| formula | space group | system | theory | remark | result |
|---|---|---|---|---|---|
| PtTe | R-3m, no. 166 | platinum-site ruthenium (Ru_Pt), on 1 of 14 sublattice sites | HISS | - | density of states within about 0.4 eV of the Fermi level 0.384 states/eV per atom |
| HfGeSi2O8 (100) | Cmm2, no. 35 | 9.2 Å thick film | DFT-HSE06 | - | surface energy 1.09 J/m2 |
| Sc3RhGaAl2Sn2 | - | thin (010)-oriented layer, t_film ≈ 12 Å, surface ∥ parent {10-10}_hex, Mg replacing the outermost Sc | BEEF-vdW | - | density of states within about 0.2 eV of the Fermi level 0.451 states/eV per atom |
| ZrSnSe4 | P2/m, no. 10 | atomically thin sheet, 1L | r²SCAN+D3(BJ) | - | density of states within about 0.2 eV of the Fermi level 0.141 states/eV per atom |
| CaLa2Pd3 | P4/mmm, no. 123 | lanthanum-site yttrium (Y_La), on 1 of 8 sublattice sites | r²SCAN+D3(BJ)-ATM | - | density of states within about 0.4 eV of the Fermi level 0.576 states/eV per atom |
| MgScAu2 (110) | Fm-3m, no. 225 | 14.0 Å thick film | DFT-HSE06 | - | density of states within about 0.2 eV of the Fermi level 0.452 states/eV per atom |
| Sc2Ag2SnS6 (010) | C2/m, no. 12 | 16.7 Å thick film | HSEsol | - | theoretical band gap 1.51 eV |
| FeTeSe | P2/m, no. 10 | - | DFT-PBEsol | - | lattice constant a 5.004 Å; lattice constant b 3.696 Å; lattice constant c 5.948 Å |
| La2AlSi | - | thin (110)-oriented layer, ≈10-Å-thick layer with the outermost La substituted by Y, indices in the ordered crystal's lattice basis | AM05 | - | work function 2.52 eV |
| Sb2SnTe3Se2 | P1 | - | rev-vdW-DF2 | - | volume 34.6 Å³/atom |
| NiCuAl (010) | Cmcm, no. 63 | 5.9 Å thick film | DFT-r2SCAN | - | mean distance to the nearest neighbour 2.453 Å; distance between the film's outermost nuclei 4.125 Å; shortest distance between two atoms 2.443 Å |
| Co4ZnGa3 | R-3m, no. 166 | - | PET-OMat-S (machine-learned potential) | without LO-TO splitting | top optical phonon 245 cm-1 |
| TiWSi4 (001) | C2/m, no. 12 | 14.1 Å thick film | WC | - | density of states within about 0.2 eV of the Fermi level 0.502 states/eV per atom |
| Ti3GaN | P4/mbm, no. 127 | - | PET-OMAD-S (machine-learned potential) | - | energy of formation -1.11 eV/atom |
| Au5Zn2 (001) | C2/c, no. 15 | 3.7 Å thick film | vdW-DF2 | doubtful: it includes the strain energy of another functional's geometry | surface energy 0.80 J/m2 |
| Co3Cu (11-20) | R-3m, no. 166 | 7.4 Å thick film | HISS | doubtful: it includes the strain energy of another functional's geometry | surface energy 1.50 J/m2 |
| platinum monoboride (11-20) | P-3m1, no. 164 | 7.7 Å thick film | r²SCAN+SOC | doubtful: it includes the strain energy of another functional's geometry | surface energy 1.91 J/m2 |
| CdHg4Se2Te3 (100) | I-4m2, no. 119 | 9.0 Å thick film | HSEsol | - | electron affinity 4.40 eV |
| AgAuHg2S2 | P-1, no. 2 | - | DFT-HSE06 | - | theoretical band gap 1.62 eV |
| triuranium octoxide (100) | Cmmm, no. 65 | 10.4 Å thick film | HSE12 | - | largest spin moment on one atom 0.847 μB |
| Pt5AlSn | P4/mmm, no. 123 | neutral aluminum monovacancy (V_Al), 28-atom cell, chemical potentials of the pure elements | DFT-r2SCAN | - | defect formation energy 4.60 eV |
| V3Mn | Fm-3m | (110) surface, 4.1 Å film | BLYP | doubtful: it includes the strain energy of another functional's geometry | surface energy 2.21 J/m2 |
| Sr3Cu2Ga7 (100) | C2/m, no. 12 | 13.7 Å thick film | DFT-r2SCAN | - | theoretical band gap 0.00 eV |
| K3Cu2F7 | I4/mmm, no. 139 | neutral potassium monovacancy (V_K) (12-fold site), 24-atom cell, chemical potentials of the pure elements | SCAN+rVV10 | doubtful: it includes the strain energy of another functional's geometry | defect formation energy 4.61 eV |